Relaxed structures from a DFT study of these cases:
- N on O's site with added H near the interface of amorphous HfO2 on amorphous In3GaZn2O8
- N on O's site near the interface of amorphous HfO2 on amorphous In3GaZn2O8

They can include metastable forms and reference structures, such as a clean host or a free molecule. Learned potentials proposed many of the starting structures, and made any amorphous part.

A periodic cell (Ga10HHf40In30NO159Zn20, charge +4, net moment 2 μB), relaxed in HSE06:
261
Lattice="11 0 0 0 11 0 0 0 26.6804" pbc="T T T"
O 4.322 5.795 0.335
In 1.719 9.276 0.299
O 5.064 0.03 0.539
O 3.482 8.308 0.733
Ga 0.834 4.101 0.757
O 10.505 5.411 0.903
In 9.654 1.84 0.98
Zn 5.076 1.905 1.094
O 0.408 7.811 1.138
O 7.012 5.335 1.435
Zn 6.915 7.433 1.428
O 7.44 9.671 1.471
O 8.87 7.377 1.589
In 9.633 9.419 1.819
O 0.589 2.62 1.905
O 0.721 10.235 1.936
In 1.894 0.974 1.986
O 1.938 5.075 1.989
In 4.849 9.544 1.995
In 3.67 6.534 2.131
Zn 7.227 0.422 2.282
In 8.89 5.293 2.332
O 3.561 2.188 2.402
Ga 0.745 6.484 2.41
O 9.242 0.426 2.5
O 6.425 2.291 2.53
Zn 5.944 4.146 2.47
O 9.163 3.235 2.77
O 5.388 7.648 2.763
O 3.132 10.442 2.965
Zn 3.023 3.825 3.287
O 2.132 7.363 3.296
O 4.603 5.053 3.471
O 5.808 10.723 3.557
O 10.515 5.948 3.658
In 1.571 9.263 3.739
Zn 4.284 0.912 3.792
O 10.299 9.129 3.913
Zn 7.782 2.418 3.954
In 10.982 3.445 3.973
O 7.916 5.665 4.227
O 0.672 1.362 4.283
In 9.987 0.159 4.538
In 5.805 6.609 4.64
In 9.262 7.412 4.658
O 1.85 3.948 4.807
O 7.305 8.116 4.904
O 8.054 0.696 4.978
In 6.679 9.966 5.329
O 3.537 1.468 5.431
O 7.101 3.101 5.658
O 9.814 3.717 5.659
O 3.89 6.926 5.726
Ga 8.109 4.678 5.824
O 1.909 9.236 5.797
In 1.573 1.408 6.192
In 2.624 5.302 6.167
O 6.323 5.504 6.315
O 4.764 9.804 6.322
O 10.762 0.115 6.542
O 9.94 7.983 6.53
Ga 3.45 8.503 6.526
Zn 5.51 3.602 6.719
Ga 4.296 0.53 6.811
Zn 0.347 9.234 6.944
In 7.637 1.461 6.971
O 7.445 10.402 7.225
O 3.83 4.19 7.394
O 8.8 5.395 7.434
O 5.584 1.631 7.465
O 1.05 5.54 7.457
In 10.553 4.026 7.652
O 2.779 0.534 7.833
O 0.871 2.369 7.938
Ga 9.161 7.139 7.906
O 9.079 2.328 8.125
Zn 6.552 6.072 8.099
O 3.065 8.204 8.361
In 10.383 0.616 8.556
O 6.442 4.092 8.73
O 7.569 7.656 8.73
O 0.601 9.752 8.878
Zn 1.326 6.554 9.024
In 7.061 9.814 9.138
In 4.468 4.485 9.342
O 10.374 7.054 9.289
In 2.696 10.081 9.32
Zn 2.175 2.156 9.375
Zn 5.389 1.351 9.478
O 7.26 1.073 9.726
In 8.076 3.405 9.746
O 9.143 10.04 9.726
O 4.882 10.413 9.694
O 10.095 4.284 9.787
O 5.396 6.441 9.775
O 4.07 2.602 10.066
O 2.867 5.542 10.181
Ga 10.566 8.791 10.227
In 3.699 7.478 10.298
O 10.492 1.236 10.508
O 2.331 0.529 10.716
O 1.428 7.69 10.676
Ga 9.798 5.906 10.809
In 7.123 7.138 10.882
In 8.587 0.59 11.222
O 1.696 3.042 11.195
O 8.012 5.284 11.159
O 6.62 9.115 11.175
O 9.21 7.671 11.359
In 10.643 3.061 11.599
O 8.533 2.719 11.705
O 3.579 8.963 11.708
Ga 5.105 10.116 11.654
Zn 0.761 0.345 11.804
In 3.46 1.854 11.988
In 2.116 4.886 11.988
O 0.042 9.564 11.985
O 10.948 5.226 12.148
O 5.361 0.94 12.257
O 5.692 6.627 12.738
In 1.55 8.207 12.71
Zn 7.814 4.069 12.958
O 8.376 10.739 13.047
O 10.842 1.509 13.134
O 3.705 3.724 13.123
H 4.598 4.114 13.118
In 9.316 8.821 13.097
N 5.954 5.482 13.165
O 2.364 6.319 13.508
O 2.522 0.888 13.607
O 5.208 10.001 13.692
O 10.806 7.492 13.875
O 6.56 2.921 14.045
O 1.186 3.783 13.96
Zn 6.021 8.31 14.061
O 7.841 7.946 14.173
Hf 6.184 0.83 14.296
O 9.202 4.584 14.307
Hf 0.009 5.565 14.292
Zn 3.362 10.288 14.338
Zn 9.477 0.719 14.439
O 2.264 8.71 14.664
Hf 0.988 1.617 14.8
Ga 2.735 4.104 14.894
O 0.214 10.781 15.347
O 7.851 0.523 15.397
Hf 3.103 6.993 15.45
O 4.173 5.022 15.536
Zn 8.405 6.736 15.453
O 4.933 1.903 15.648
O 10.259 2.318 15.648
O 4.924 7.835 15.628
Hf 5.905 3.789 15.765
O 1.557 5.604 15.888
O 2.267 2.728 16.107
O 7.174 5.32 16.125
O 10.052 5.903 16.192
O 5.745 10.572 16.201
O 2.776 10.802 16.242
Hf 9.194 3.862 16.357
O 7.473 2.756 16.589
Hf 1.133 9.608 16.7
Hf 4.301 0.663 17.117
O 7.578 7.71 17.088
O 2.287 7.78 17.187
Hf 5.817 8.769 17.209
Hf 7.789 0.877 17.367
O 10.662 8.189 17.414
O 10.981 4.036 17.64
Hf 0.549 6.32 17.646
O 9.383 10.567 17.73
Hf 1.834 3.313 17.972
O 5.639 4.276 18.103
Hf 7.003 5.859 18.136
O 8.545 4.609 18.206
O 5.989 1.165 18.441
O 9.225 1.962 18.351
O 5.207 7.285 18.426
Hf 8.936 8.681 18.442
O 4.392 9.896 18.426
O 3.428 1.996 18.54
O 1.188 10.582 18.458
O 7.129 9.832 18.557
O 2.094 5.133 18.718
O 0.907 2.005 19.137
Hf 10.418 0.475 19.293
Hf 5.26 2.89 19.545
Hf 9.92 3.616 19.489
O 10.628 5.921 19.485
O 8.149 7.04 19.488
Hf 3.593 8.117 19.505
O 1.535 7.725 19.799
Hf 2.457 0.702 20.094
O 9.946 9.384 20.06
Hf 5.89 10.602 20.072
O 6.896 2.713 20.505
O 4.523 1.051 20.661
O 8.673 4.532 20.743
Hf 1.47 5.771 20.669
O 3.615 6.486 20.652
O 9.824 1.904 20.758
O 2.709 9.758 20.753
O 5.013 8.973 20.884
O 0.63 0.158 21.015
O 0.452 3.966 20.966
O 4.371 3.75 21.134
Hf 9.235 6.376 21.135
Hf 0.694 9.059 21.237
O 7.315 10.679 21.368
O 2.308 1.942 21.685
O 0.072 6.979 21.876
Hf 0.308 2.141 22.125
Hf 7.496 3.615 22.148
O 8.046 7.661 22.116
Hf 4.346 5.548 22.327
O 6.37 5.313 22.361
O 2.205 5.639 22.545
Hf 4.158 2.171 22.69
Hf 3.87 9.18 22.663
Hf 8.231 9.573 22.684
O 1.955 8.57 22.833
O 10.236 9.413 22.827
O 4.235 0.076 23.109
O 8.781 5.34 23.08
O 6.195 2.392 23.25
O 8.918 2.638 23.317
O 4.772 7.426 23.274
O 4.012 4.046 23.642
O 0.605 0.701 23.732
O 0.442 3.277 23.814
Hf 7.244 6.653 23.835
Hf 1.326 6.882 23.861
O 7.282 8.704 24.255
O 8.633 10.95 24.256
O 3.213 1.837 24.558
Hf 9.73 4.223 24.581
Hf 7.541 1.721 24.713
Hf 10.52 10.266 24.727
O 10.907 5.934 24.909
O 3.739 9.243 24.851
O 6.143 0.229 24.951
O 5.725 5.827 24.985
O 2.815 6.322 25.024
Hf 4.137 0.15 25.301
Hf 1.177 1.917 25.285
O 0.603 8.522 25.261
O 8.015 3.556 25.472
O 8.399 6.317 25.486
Hf 3.849 4.356 25.626
Hf 4.473 7.426 25.636
Hf 7.302 9.919 26.093
O 10.865 0.585 26.215
O 10.587 3.133 26.201
O 9.306 9.181 26.225
O 2.157 3.539 26.279
Zn 6.747 4.726 26.314
O 5.273 3.197 26.379
Hf 10.023 7.144 26.383
O 2.391 0.329 26.524
O 6.065 8.309 26.53
O 7.963 0.995 26.646

A periodic cell (Ga10HHf40In30NO159Zn20, charge +1, net moment 1 μB), relaxed in HSE06:
261
Lattice="11 0 0 0 11 0 0 0 26.6804" pbc="T T T"
O 4.343 5.785 0.328
In 1.719 9.253 0.275
O 5.057 0.022 0.531
O 3.479 8.292 0.725
Ga 0.831 4.083 0.752
O 10.511 5.402 0.914
In 9.64 1.827 0.956
Zn 5.079 1.884 1.099
O 0.406 7.795 1.122
O 7.032 5.313 1.43
Zn 6.91 7.404 1.424
O 7.436 9.671 1.474
O 8.863 7.362 1.578
In 9.626 9.4 1.798
O 0.606 2.597 1.912
O 0.715 10.214 1.918
In 1.903 0.946 1.955
O 1.944 5.068 1.967
In 4.856 9.522 1.969
In 3.669 6.528 2.11
Zn 7.225 0.408 2.309
In 8.902 5.276 2.345
O 3.57 2.155 2.427
Zn 5.946 4.13 2.446
Ga 0.74 6.467 2.399
O 9.247 0.412 2.482
O 6.444 2.28 2.518
O 9.178 3.214 2.766
O 5.386 7.63 2.763
O 3.124 10.413 2.942
Zn 3.03 3.82 3.26
O 2.127 7.355 3.272
O 4.612 5.039 3.446
O 5.783 10.703 3.562
O 10.507 5.966 3.655
In 1.555 9.246 3.721
Zn 4.237 0.86 3.833
O 10.277 9.102 3.895
Zn 7.783 2.433 3.959
In 0.011 3.37 3.986
O 7.91 5.633 4.234
O 0.674 1.294 4.3
In 9.961 0.123 4.518
In 5.779 6.581 4.655
In 9.244 7.391 4.664
O 1.864 3.966 4.762
O 8.027 0.673 4.939
O 7.287 8.094 4.879
In 6.644 9.934 5.33
O 3.489 1.323 5.497
O 9.822 3.683 5.637
O 7.091 3.09 5.67
O 3.853 6.893 5.701
Ga 8.111 4.654 5.838
O 1.875 9.239 5.779
In 1.546 1.171 6.239
In 2.621 5.246 6.2
O 6.332 5.495 6.332
O 4.756 9.7 6.348
O 10.69 0.025 6.525
O 9.913 7.92 6.545
Ga 3.386 8.444 6.56
Zn 5.525 3.586 6.84
Ga 4.273 0.407 6.896
In 7.644 1.425 6.936
Zn 0.326 9.162 6.967
O 7.463 10.363 7.206
O 5.587 1.564 7.395
O 8.822 5.312 7.445
O 3.841 4.216 7.468
O 1.044 5.504 7.469
In 10.587 3.969 7.651
O 2.754 0.308 7.904
O 0.87 2.259 7.915
Ga 9.174 7.043 7.935
O 9.097 2.295 8.062
Zn 6.45 6.031 8.142
O 2.925 8.082 8.338
In 10.326 0.563 8.549
O 7.569 7.556 8.74
O 6.369 4.059 8.786
O 0.525 9.736 8.872
Zn 1.476 6.681 8.971
In 7.069 9.655 9.088
O 10.446 7.011 9.276
Zn 5.458 1.318 9.402
Zn 2.159 1.964 9.352
In 4.347 4.449 9.492
In 2.656 9.842 9.498
O 5.055 10.384 9.59
O 7.32 1.234 9.745
In 8.05 3.337 9.736
O 9.075 10.031 9.726
O 10.058 4.226 9.771
O 5.318 6.402 9.762
O 4.028 2.457 9.897
O 2.706 5.605 10.242
Ga 10.53 8.775 10.241
O 10.458 1.19 10.491
O 2.347 0.465 10.738
O 1.386 7.949 10.734
Ga 9.817 5.883 10.764
In 3.766 7.273 10.844
In 6.993 7.033 10.996
O 8.02 5.257 11.136
O 1.68 2.957 11.171
O 6.694 9.069 11.185
In 8.567 0.564 11.251
O 9.173 7.634 11.286
O 3.597 9.158 11.527
In 10.653 3.021 11.558
Ga 5.198 10.128 11.552
Zn 0.76 0.336 11.782
O 8.572 2.691 11.754
In 3.592 1.915 11.92
O 10.815 9.641 12.042
In 2.051 4.767 12.118
O 5.468 0.896 12.238
O 4.022 4.022 12.208
O 10.895 5.218 12.152
O 5.238 6.783 12.48
In 1.287 8.262 12.795
Zn 8.081 4.195 12.877
In 9.086 8.739 13.033
O 10.834 1.448 13.125
O 8.191 10.716 13.086
Ga 4.979 5.127 13.277
O 2.264 6.447 13.418
O 2.674 0.97 13.566
O 5.232 9.873 13.657
N 6.45 4.111 13.813
O 10.624 7.5 13.892
Zn 5.795 8.029 13.947
O 1.171 3.813 13.956
O 7.655 7.677 14.007
Hf 6.334 0.468 14.238
Zn 3.407 10.295 14.345
O 9.294 4.545 14.391
Hf 0.057 5.586 14.375
Zn 9.712 0.524 14.537
Hf 1.235 1.89 14.63
O 2.203 8.769 14.64
H 9.973 2.939 14.663
O 4.338 5.364 15.042
O 5.189 1.981 15.113
O 8.026 0.526 15.412
Hf 3.067 6.982 15.379
O 0.428 10.98 15.396
O 10.232 2.46 15.475
Zn 8.321 6.829 15.542
O 4.833 8.016 15.656
Hf 5.764 3.926 15.847
O 1.484 5.828 15.927
O 2.366 2.33 16.236
O 9.984 6.006 16.244
O 5.787 10.792 16.161
O 7.082 5.415 16.348
O 3.067 10.725 16.275
O 7.41 2.853 16.491
Hf 9.126 4.012 16.526
Hf 1.33 9.746 16.7
Hf 4.28 1.221 16.857
O 7.598 7.972 17.047
Hf 5.756 8.971 17.181
Hf 7.761 0.974 17.342
O 4.507 3.418 17.334
O 2.406 7.864 17.254
O 10.746 8.329 17.395
O 0.072 4.093 17.561
Hf 0.605 6.453 17.677
O 9.437 10.73 17.687
Hf 1.992 3.345 17.893
O 9.246 2.138 18.219
O 5.893 1.299 18.318
O 8.618 4.742 18.288
Hf 7.047 6.099 18.33
O 5.278 7.418 18.413
Hf 8.996 8.858 18.362
O 4.455 9.92 18.518
O 7.176 10.059 18.507
O 1.259 10.7 18.474
O 3.321 1.892 18.681
O 2.129 5.198 18.726
O 0.877 2.175 19.13
Hf 10.469 0.601 19.237
O 5.937 4.817 19.203
Hf 3.603 8.176 19.43
Hf 5.198 3.018 19.45
Hf 10.06 3.702 19.462
O 10.669 5.894 19.516
O 8.311 7.227 19.503
O 1.493 7.746 19.759
O 9.994 9.519 20.003
Hf 5.861 10.714 20.032
Hf 2.473 0.706 20.111
O 6.799 2.491 20.499
O 4.493 1.058 20.731
O 9.812 1.967 20.703
Hf 1.516 5.803 20.654
O 3.617 6.573 20.661
O 8.716 4.515 20.757
O 2.692 9.743 20.752
O 5.035 9.041 20.898
O 0.613 0.214 21.008
O 0.474 4.013 21.052
O 4.289 3.718 21.153
Hf 9.28 6.365 21.152
Hf 0.683 9.099 21.205
O 7.29 10.646 21.377
O 2.282 1.949 21.734
O 0.09 7.003 21.882
Hf 7.471 3.507 22.005
Hf 0.295 2.163 22.1
O 8.03 7.634 22.105
Hf 4.381 5.517 22.253
O 6.402 5.235 22.377
O 2.247 5.659 22.547
Hf 3.883 9.161 22.617
Hf 4.142 2.167 22.665
Hf 8.197 9.549 22.67
O 1.948 8.583 22.828
O 10.213 9.42 22.801
O 4.199 0.054 23.126
O 8.848 5.388 23.089
O 6.186 2.373 23.259
O 8.895 2.634 23.275
O 4.785 7.397 23.273
O 4.029 4.063 23.642
O 0.589 0.695 23.728
O 0.423 3.265 23.827
Hf 7.262 6.608 23.811
Hf 1.344 6.887 23.841
O 8.616 10.933 24.249
O 7.278 8.667 24.269
O 3.208 1.84 24.569
Hf 9.716 4.227 24.554
Hf 7.533 1.716 24.679
Hf 10.508 10.261 24.698
O 6.136 0.211 24.944
O 10.927 5.927 24.911
O 3.743 9.22 24.853
O 5.75 5.819 24.995
O 2.808 6.327 25.052
O 0.59 8.523 25.247
Hf 4.129 0.135 25.275
Hf 1.17 1.913 25.269
O 8.031 3.526 25.477
O 8.408 6.273 25.494
Hf 3.85 4.35 25.612
Hf 4.49 7.411 25.601
Hf 7.295 9.911 26.086
O 10.854 0.578 26.202
O 10.589 3.131 26.21
O 9.299 9.166 26.219
O 2.159 3.528 26.277
Zn 6.758 4.707 26.306
O 5.269 3.198 26.403
Hf 10.025 7.126 26.368
O 2.384 0.307 26.517
O 7.954 0.979 26.63
O 6.049 8.313 26.559
